DFT results

DFT-PBEsol run on a-SiO2 (4.1 OH/nm²), band of the antisymmetric Si-O stretch of O bonded to two Si (one mode per cell) at the reacting site after the step O-H* + Si(nPr)Cl3 → O-Si(nPr)Cl2* + HCl, 1.5 nm² cell (remark: not checked against measurements; one small patch, and a learned potential made the glass; the product may have lower forms; rough, from few k-points) finished: integrated IR absorption intensity per cell, summed over both in-plane polarisations = 370 km/mol
r²SCAN+rVV10 run on Si(100)-(2×1):H with one H bonded to each Si of every dimer, band of the antisymmetric Mo-Cl stretch of Cl bonded to Mo (the higher in wavenumber of 2 such; one mode per cell) at the reacting site after the step Si-H* + MoCl5 → Si-MoCl4* + HCl, 1.2 nm² cell (remark: not checked against measurements; this method's intensities are noisy on Si and Ge, and weak ones by twofold or more; the product may have lower forms) finished: IR intensity per cell with the field normal to the surface = 6.7 km/mol
rev-vdW-DF2 run on β-Si3N4(0001) with 6.0 NH2/nm² and 6.0 NH/nm², band of the symmetric N-H stretch of weakly hydrogen-bonded NH2 bonded to Hf and Si (one mode per cell) at the reacting site after the step N-H* + Hf(OMe)4 → N-Hf(OMe)3* + MeOH, 1.5 nm² cell (remark: not checked against measurements; the product may have lower forms) finished: IR intensity per cell with the field normal to the surface = 0.5 km/mol
rev-vdW-DF2 run on hydroxylated m-HfO2(-111) with 2.3 terminal and 2.3 bridging OH groups per nm², band of the bend of OH bonded to two Hf (the 4th highest in wavenumber of 4 such; one mode per cell) at the reacting site before the step (O)2HfCl2* + H2O → (O)2HfCl(OH)* + HCl (earlier: HfCl4 binds at O-H and loses Cl as HCl, then the grafted group loses Cl as HCl to another O-H), 1.3 nm² cell (remark: not checked against measurements) finished: IR intensity per cell with the field normal to the surface = 1.5 km/mol
r²SCAN+rVV10 run on hydroxylated α-Al2O3(0001) with a bridging OH density of 15.3 nm⁻², band of the bend of OH bonded to two Al (the highest in wavenumber of 3 such; 3 modes per cell) at the reacting site before the step O-H* + SiMe3(NMe2) → O-SiMe3* + HNMe2, 1.4 nm² cell (remark: not checked against measurements) finished: IR intensity per cell with the field normal to the surface = 30 km/mol